First-principles data

## NaPtPO₄ (space group I4/mcm, tetragonal)
HSE06 results
remark: doubtful: it includes the strain energy of another functional's geometry
formation energy: -1.7 eV/atom

## In₅AlP₄As₂ (space group P3m1, trigonal)
PBEsol results
shear modulus (Hill average): 31.53 GPa
Young's modulus (Hill average): 81.47 GPa
elastic constant C11: 113.4 GPa
elastic constant C12: 44.12 GPa
elastic constant C13: 37.09 GPa

## CuHg2InTe4 (space group Cm)
PBEsol results
volume: 32 Å³/atom

## B8 MgTe
r2SCAN results
remark: without LO-TO splitting
highest zone-center phonon frequency: 308 cm-1

## HfTi₂B₆ (space group P6/mmm, hexagonal)
HSE12 results
volume: 9 Å³/atom

## VNIF₃ (space group P1̄, triclinic)
HSE06+D3(BJ) results
calculated band gap: 2.9 eV

## SnPb2Se3 (space group P-3m1)
rMS-RPBEl results
remark: doubtful: it includes the strain energy of another functional's geometry
formation energy: -0.4 eV/atom

## InAl₂As₂Sb (space group Cm, monoclinic)
r²SCAN+SOC results
hole mass (harmonic mean over directions): 0.161 m_e

## InGaP2 (space group Cmmm)
HSE06 results
calculated band gap: 1.8 eV
experiment: InGaP2 (phase not stated): band gap 1.8 eV

## HfPtNiSi₂ (space group I4̄m2, tetragonal)
r²SCAN+rVV10 results
formation energy: -0.8 eV/atom

## Ag₂Zn₅Al (space group I4/mmm, tetragonal)
r²SCAN+SOC results
density of states within about 0.2 eV of the Fermi level: 0.301 states/eV per atom

## In3GaS3Se3 (space group R3), -2% biaxial strain in the (0001) plane
r2SCAN results
volume: 22 Å³/atom